First-principles data

P21/c ZrO₂ with N substituting on 3.12% of anion sites, charge-balanced by O vacancies at 1.56% site concentration, in-plane lattice fixed to that of the (001)-oriented polar phase under 0% biaxial strain, own lowest-energy orientation, Zr₃₂O₆₁N₂ supercell by DFT-PBEsol (remark: not checked against measurements) => shortest lattice parameter of the pseudocubic cell 5.054 angstrom, intermediate edge length of the pseudocubic cell 5.252 angstrom, longest pseudocubic lattice constant 5.302 angstrom
antipolar orthorhombic (Pbca) HfO2 with Ti on 6.25% of the cation sites, clamped to the polar phase's (001) plane at -1% biaxial strain, in its own lowest orientation, one quasi-random Hf30Ti2O64 cell by DFT (LDA) (remark: not checked against measurements) => shortest lattice parameter of the pseudocubic cell 4.908 angstrom, intermediate edge length of the pseudocubic cell 5.009 angstrom, longest pseudocubic lattice constant 5.118 angstrom
monoclinic (P21/c) ZrO2 with Lu on 6.25% of the cation sites and compensating vacancies on 1.56% of the O sites, clamped to the polar phase's (001) plane at -2% biaxial strain, in its own lowest orientation, one quasi-random Zr30Lu2O63 cell by DFT (LDA) (remark: not checked against measurements) => shortest lattice parameter of the pseudocubic cell 4.926 angstrom, intermediate edge length of the pseudocubic cell 5.111 angstrom, longest pseudocubic lattice constant 5.335 angstrom
monoclinic ZrO₂ (P21/c) alloyed with La and Mo at 6.25% and 3.12% of the metal sites, respectively, stress-free, Zr₂₉La₂MoO₆₄ SQS supercell, one configuration by r2SCAN+rVV10 (remark: not checked against measurements) => shortest lattice parameter of the pseudocubic cell 5.160 angstrom, intermediate edge length of the pseudocubic cell 5.265 angstrom, longest pseudocubic lattice constant 5.307 angstrom
tetragonal (P42/nmc) HfO2 with Gd on 6.25% of the cation sites, Si on 3.12% of the cation sites and compensating vacancies on 1.56% of the O sites, stress-free, one quasi-random Hf29Gd2SiO63 cell by DFT (LDA) (remark: not checked against measurements; the tetragonal cell is distorted, and is tetragonal only on average) => shortest lattice parameter of the pseudocubic cell 5.031 angstrom, intermediate edge length of the pseudocubic cell 5.063 angstrom, longest pseudocubic lattice constant 5.102 angstrom
P42/nmc HfO₂ containing 12.5 cation% V and compensating cation vacancies on 3.12% of the cation sites, stress-free, Hf₂₇V₄O₆₄ SQS supercell, one configuration by DFT-HSE06 (remark: not checked against measurements; the tetragonal cell is distorted, and is tetragonal only on average) => shortest lattice parameter of the pseudocubic cell 5.041 angstrom, intermediate edge length of the pseudocubic cell 5.051 angstrom, longest pseudocubic lattice constant 5.258 angstrom
P42/nmc-phase ZrO₂ with 6.25% Si cation substitution and uncompensated vacancies on 1.56% of the O sites, stress-free, Zr₃₀Si₂O₆₃ SQS supercell, one configuration by DFT (LDA) (remark: not checked against measurements) => shortest lattice parameter of the pseudocubic cell 5.012 angstrom, intermediate edge length of the pseudocubic cell 5.046 angstrom, longest pseudocubic lattice constant 5.058 angstrom
tetragonal (P42/nmc) ZrO₂:Zn with Zn at a cation-site fraction of 3.12% and compensating V_O at an O-site fraction of 1.56%, coherent with the (001) plane of the polar phase at -2% biaxial strain, in its own most stable orientation, one SQS supercell (Zr₃₁ZnO₆₃) by DFT-r2SCAN (remark: not checked against measurements) => shortest lattice parameter of the pseudocubic cell 4.968 angstrom, intermediate edge length of the pseudocubic cell 5.174 angstrom, longest pseudocubic lattice constant 5.238 angstrom
vacancy-compensated Al-doped HfO₂ (monoclinic, P21/c) with 6.25% Al on cation sites and 1.56% vacancies on O sites, coherent with the (001) plane of the polar phase at +1% biaxial strain, in its own most stable orientation, one SQS supercell (Hf₃₀Al₂O₆₃) by r2SCAN+rVV10 (remark: not checked against measurements) => shortest lattice parameter of the pseudocubic cell 5.048 angstrom, intermediate edge length of the pseudocubic cell 5.137 angstrom, longest pseudocubic lattice constant 5.275 angstrom
tetragonal (P42/nmc) ZrO₂ with uncompensated O vacancies on 1.56% of the O sites, unstrained Zr₃₂O₆₃ supercell by r2SCAN+rVV10 (remark: not checked against measurements) => shortest lattice parameter of the pseudocubic cell 5.080 angstrom, intermediate edge length of the pseudocubic cell 5.080 angstrom, longest pseudocubic lattice constant 5.196 angstrom
t-phase HfO₂ (space group P42/nmc) with 3.12 cation% Sn, stress-free, Hf₃₁SnO₆₄ SQS supercell, one configuration by DFT-PBEsol (remark: not checked against measurements) => shortest lattice parameter of the pseudocubic cell 5.047 angstrom, intermediate edge length of the pseudocubic cell 5.047 angstrom, longest pseudocubic lattice constant 5.174 angstrom
P42/nmc Si:ZrO₂ (12.5% Si on the cation sublattice, dopants filling adjacent (100) cation planes in sequence, indexed in the polar-phase cell), unstrained Zr₂₈Si₄O₆₄ supercell by DFT-PBEsol (remark: not checked against measurements; the tetragonal cell is distorted, and is tetragonal only on average) => shortest lattice parameter of the pseudocubic cell 5.072 angstrom, intermediate edge length of the pseudocubic cell 5.089 angstrom, longest pseudocubic lattice constant 5.139 angstrom
antipolar Pbca-HfO₂ with 3.12% of the host cations replaced by magnesium and 1.56% of the oxygen sites left vacant to compensate, coherent with the (111) plane of the polar phase at -1% biaxial strain, in its own most stable orientation, one SQS supercell (Hf₃₁MgO₆₃) by DFT-PBEsol (remark: not checked against measurements) => shortest lattice parameter of the pseudocubic cell 4.981 angstrom, intermediate edge length of the pseudocubic cell 5.038 angstrom, longest pseudocubic lattice constant 5.201 angstrom
polar Pca2₁ orthorhombic ZrO₂, film constrained in plane to the (111) net of the polar phase, biaxially strained by +3%, in its own energetically favored orientation by DFT-PBEsol (remark: not checked against measurements) => shortest lattice parameter of the pseudocubic cell 5.114 angstrom, intermediate edge length of the pseudocubic cell 5.116 angstrom, longest pseudocubic lattice constant 5.327 angstrom
P42/nmc tetragonal Hf₀.₅Zr₀.₅O₂ containing 6.25% aluminum and 6.25% tantalum on the metal sites, coherent with the (001) plane of the polar phase at -2% biaxial strain, in its own most stable orientation, one SQS supercell (Hf₁₄Zr₁₄Al₂Ta₂O₆₄) by DFT (LDA) (remark: not checked against measurements; the tetragonal cell is distorted, and is tetragonal only on average) => shortest lattice parameter of the pseudocubic cell 4.859 angstrom, intermediate edge length of the pseudocubic cell 5.089 angstrom, longest pseudocubic lattice constant 5.188 angstrom
monoclinic (P21/c) ZrO2 with N on 3.12% of the anion sites and F on 3.12% of the anion sites, unstrained Zr₃₂O₆₀N₂F₂ supercell by DFT-HSE06 (remark: not checked against measurements) => shortest lattice parameter of the pseudocubic cell 5.164 angstrom, intermediate edge length of the pseudocubic cell 5.198 angstrom, longest pseudocubic lattice constant 5.327 angstrom